DFT results

Ta(110)-supported Re5 cluster, putative global minimum, unreacted with the surface / r2SCAN+rVV10 (remark: this method missed its lab check; the program warned about an electronic state) / E_(N−1) + E1 − EN (adsorbed clusters and isolated adatom) 0.40 eV
4-atom magnesium cluster supported on bare β-Si3N4(0001), putative global minimum, unreacted with the surface / r2SCAN+rVV10 (remark: this method missed its lab check; an atom lies within the surface; the intact adatom is only metastable; the surface is metastable, as it has a lower form) / E_(N−1) + E1 − EN (adsorbed clusters and isolated adatom) -0.14 eV
nickel cluster (n = 4) on a bare RuO2(110) substrate, putative global minimum, unreacted with the surface / DFT (PBEsol) (remark: the same calculation in r2SCAN+rVV10 missed its lab check; includes a change of the slab's own moment; rests on an intact structure that is metastable against reacting with the surface; the program warned about an electronic state; the slab's magnetism may be an artefact) / E_(N−1) + E1 − EN (adsorbed clusters and isolated adatom) 1.14 eV
Mg_4 cluster on the bare buckled-dimer Ge(100) surface in its p(2×2) cell, putative global minimum, unreacted with the surface / r2SCAN+rVV10 (remark: this method missed its lab check; may include a change of the surface itself; an atom lies within the surface; the flat form isn't level) / E_(N−1) + E1 − EN (adsorbed clusters and isolated adatom) 0.24 eV
aluminum cluster (n = 6) on a bare TaC(100) substrate, putative global minimum, unreacted with the surface / RPBE (remark: the same calculation in r2SCAN+rVV10 missed its lab check; a larger cell may hold a lower, longer shape) / E_(N−1) + E1 − EN (adsorbed clusters and isolated adatom) 0.38 eV
a 6-atom Bi cluster on Mo(110), with half a layer of O in threefold hollows (2×1), lowest form found, unreacted with the surface / r2SCAN+rVV10 (remark: this method missed its lab check; a larger cell may hold a lower, longer shape; rests on an intact structure that is metastable against reacting with the surface; the flat form isn't level) / E_(N−1) + E1 − EN (adsorbed clusters and isolated adatom) 0.02 eV
Fe_6 cluster on α-cristobalite SiO2(101) functionalized with F at 4.9 per nm², putative global minimum, unreacted with the surface / DFT (PBEsol) (remark: the same calculation in r2SCAN+rVV10 missed its lab check; rests on an intact structure that is metastable against reacting with the surface) / E_(N−1) + E1 − EN (adsorbed clusters and isolated adatom) 3.88 eV / energy to split into supported clusters of 4 and 2 atoms 4.20 eV / energy to split into supported clusters of 3 and 3 atoms 4.66 eV
Au 5-atom cluster supported on TiN(111) with a complete F layer occupying the next layer of N sites, putative global minimum, unreacted with the surface / r2SCAN+rVV10 (remark: this method missed its lab check; the intact adatom is only metastable; a larger cell may hold a lower, longer shape; rests on an intact structure that is metastable against reacting with the surface; an idealized termination) / E_(N−1) + E1 − EN (adsorbed clusters and isolated adatom) 2.31 eV